Computed values

r2SCAN+rVV10 run on GeBi4Te7 [P-3m1], Hg substituting for Bi (site 1 of 2), 1 in 12 finished: substitution energy = 0.96 eV
GLLB-SC run on Ge₂Si₅ [#12] finished: theoretical smallest direct gap = 1.044 eV
LDA run on Mn₆CN₂ [#162], Nᵢ×, cell size N_atoms = 27 finished: density of states within about 0.4 eV of the Fermi level = 0.977 states/eV per atom, spin polarisation near the Fermi level = 5.81 %, net spin moment of the cell = 31.41 μB, largest spin moment on one atom = 1.907 μB
PBEsol run on RhPt₃Sb₈ [#148], (0001) face, 3.7 Å thick finished: surface energy = 0.72 J/m2
r2SCAN run on Mn₃Fe₄ [#139], (101) face, 8.2 Å thick finished: density of states within about 0.2 eV of the Fermi level = 0.810 states/eV per atom, spin polarisation near the Fermi level = -57.46 %
SevenNet-l3i5 (machine-learned potential) run on Cs2AgCuBr3Cl3 [Fmm2] finished: volume = 31.9 Å³/atom
r2SCAN run on Pb₅CdSe₃Te₃ [#156], S_Te (site 3 of 3), on 1 of 12 sublattice sites finished: substitution energy = -0.22 eV
r2SCAN run on ordered Ca₂Mg₀.₅Cd₀.₅PAs [#8] finished: bulk modulus = 51 GPa